Computed values

Calculations on 3R-MoS$_2$ with HSE06+D3 yield a lattice constant a of 3.136 Å, a lattice constant c of 18.64 Å, a density of 5.024 g/cm³, a mean distance to the nearest neighbour of 2.381 Å, a shortest distance from S to its first shell of neighbours of 2.381 Å and a longest distance from S to its first shell of neighbours of 2.381 Å. Experiment gives MoS2 (R3m) a = 3.165 Å (3R) and a density of 5.0098 g/cm³ (3R, single crystal).